First-principles data

* non-crystalline HfO2 with 6.7 surface OH groups per square nanometer, reaction Hf(NMe2)4 → HfC8H24N4(H)* (in which the surface's O-H bond parts, with what it took from the surface in brackets; Hf(NMe2)4 = tetrakis(dimethylamido)hafnium) at a full inhibitor layer of 1,2,4-triazole (bound by triazole + OH* → C2H2N3* + H2O; 4.2 per nm²), less one molecule per cell,, 1.19 nm² cell, gas at 10 Pa: transition-state theory on HSE06-D3(BJ)//r²SCAN+rVV10 (remark: not checked against measurements; one patch of a glass that a learned potential made; other bonds change too; the product can fall back, so it assumes a further step that takes 1 s; with estimated vibrations) log10 of the net rate per site in s⁻¹, ignoring competing reactions (150 °C) 2.0, log10 of the net rate per site in s⁻¹, ignoring competing reactions (250 °C) -2.3, log10 of the net rate per site in s⁻¹, ignoring competing reactions (350 °C) -5.3